DFT results

formula	system	theory	remark	quadrupole coupling C_Q of ¹⁷O [MHz]
low-density non-crystalline InGaZnO<sub>4</sub> (mass density 5.53 g/cm³)	O atom (bonded to 1 In, 1 Ga and 1 Zn; 3.96 Å from the defect) at an O vacancy holding one H (charge -1; as H on metal; the missing O was bonded to 1 In and 2 Ga; nearest metals Ga at 1.6 Å, In at 2.1 Å, Ga at 2.5 Å, Zn at 3.4 Å and In at 3.5 Å)	LAK on r²SCAN geometries	such values missed their lab check; a learned potential made the glass; metals trap two of the electrons, and in HSE06 such forms are almost never as stable as charge +1; includes a lasting rearrangement of the glass	4.44